First-principles data

inverse spinel CuFe₂O₄ in No. 74 by r2SCAN+U → nearest-neighbour Fe–O distance 1.87 Å, nearest-neighbour Cu–O distance 1.97 Å